Simulation summary

[r²SCAN] La2ScCu3Ge4 [#115]: average volume per atom = 19.5 Å³ per atom